Calculated properties

hcp Ba in P63/mmc, (10-10) surface / r2SCAN / vacuum work function 2.31 eV [experimental value: Ba (Im-3m): work function = 2.5 eV (approximate value, photoelectric)]
AgCdSb in F-43m, (100) surface / r2SCAN+rVV10 / vacuum work function 4.67 eV
Hf₃PdC in #63, (0 1 0)-oriented surface / r2SCAN / vacuum work function 4.04 eV
Heusler Co₂FeGe in #225, (1 1 0)-oriented surface / r2SCAN / vacuum work function 4.74 eV
D8m Cr₅Si₃, (1 1 0)-oriented surface, nonmagnetic calculation / PBEsol / vacuum work function 4.88 eV
fcc calcium, (3 1 1)-oriented surface / r2SCAN / vacuum work function 2.80 eV [experimental value: Ca (Fm-3m): work function = 2.87 eV (photoelectric)]
Y₆As₅Se in #12, (1 3 1)-oriented surface / r2SCAN / vacuum work function 3.37 eV
NdCo₂Ge₂ in #139, (1 0 5)-oriented surface / r2SCAN / vacuum work function 3.61 eV
TaV₃C in #62, (2 0 3)-oriented surface / r2SCAN / vacuum work function 4.09 eV
Ta₄ZnB in #125, (1 0 1)-oriented surface / r2SCAN / vacuum work function 4.14 eV
Sr2Rh2Si in C2/c, (110) surface / r2SCAN / vacuum work function 2.43 eV
Ti₅Al₂Sn in #139, (1 1 2)-oriented surface / r2SCAN / vacuum work function 4.06 eV